First-principles data

| Formula | Space group | Theory | Median optical excitation energy [eV] |
|---|---|---|---|
| NaClF₆ | R3̄, no. 148 | HSE06+BSE | 8.892 |